Simulation summary

## Au₈Al(101) surface (space group I4/mmm, no. 139), film 14.4 angstroms in thickness
BEEF-vdW results
density of electronic states g(E) within roughly 0.2 eV on either side of the Fermi level: 0.350 states/eV per atom

## Y₄PtZn₂Al(112̄0) surface (space group R3̄m, no. 166), film 7.5 angstroms in thickness
DFT-PBEsol results
vacuum work function: 3.64 eV